| compound | symmetry | case | method | remark | surface formation energy [J/m^2] |
|---|---|---|---|---|---|
| Ti9Se2(010) surface | Pbam | 23.0-Å-thick slab | DFT (LDA) | doubtful: it includes the strain energy of another functional's geometry | 1.66 |